HfSeTe [P3m1], +3.6% uniaxial strain along [11-20], other dimensions held
functional: r2SCAN+rVV10
density of states within about 0.2 eV of the Fermi energy: 0.161 states/eV per atom

Pd₃Bi [Pmmn, orthorhombic]
functional: HSE
density of states within about 0.2 eV of the Fermi energy: 0.373 states/eV per atom

In₄AlN₂Sb₃ [R3m, rhombohedral]
functional: GGA-PBEsol
remark: doubtful
density of states within about 0.2 eV of the Fermi energy: 0.248 states/eV per atom

L12 TaRh₃, -1.2% [001] uniaxial strain
functional: r²SCAN
density of states within about 0.2 eV of the Fermi energy: 0.485 states/eV per atom
⟨v_F⟩: 5.622 10⁵ m/s
strain-induced change in total energy: 2.166 meV/atom
applied uniaxial stress (σ > 0 for tension): -4.012 GPa

TaIrTiAl [F4̄3m, cubic]
functional: LDA (VWN)
remark: not the ground state
density of states within about 0.2 eV of the Fermi energy: 1.228 states/eV per atom
⟨v_F⟩: 2.362 10⁵ m/s
spin polarization near E_F: 2.97 %
maximum atom-resolved spin moment: 0.967 μB

RuSn₂ [I4/mcm, tetragonal], ε_biax = -1% in the (110) plane
functional: r²SCAN
density of states within about 0.2 eV of the Fermi energy: 0.610 states/eV per atom
strain-induced change in total energy: 3.175 meV/atom
mean in-plane stress (negative in compression): -2.632 GPa

Ta₂RhRu [P4/mmm, tetragonal]
functional: DFT-LDA
density of states within about 0.2 eV of the Fermi energy: 1.019 states/eV per atom

BaAl₂PtAu [I4mm, tetragonal]
functional: GGA-PBEsol
density of states within about 0.2 eV of the Fermi energy: 0.609 states/eV per atom
Drude ħω_p (rms average over x, y and z): 5.192 eV
ħω_p,ab: 5.858 eV
ω_p ∥ c: 3.499 eV
ρ_0λ averaged over transport directions: 11.53 10⁻¹⁶ Ω m²
ρ_0λ within the basal plane: 9.207 10⁻¹⁶ Ω m²

MAX-phase Mo₂GaC, +1% [11̄00] uniaxial strain
functional: DFT-LDA
density of states within about 0.2 eV of the Fermi energy: 0.582 states/eV per atom

Pt₃Ga [Pm3̄m, cubic], using the Pt₃Sn cell parameters
functional: HSE
density of states within about 0.2 eV of the Fermi energy: 0.636 states/eV per atom
⟨v_F⟩: 3.887 10⁵ m/s

ZrPdCu [I4mm]
functional: HSE
density of states within about 0.2 eV of the Fermi energy: 0.362 states/eV per atom
⟨v_F⟩: 5.477 10⁵ m/s

Pd4SnBi [F-43m]
functional: HSE
density of states within about 0.2 eV of the Fermi energy: 0.881 states/eV per atom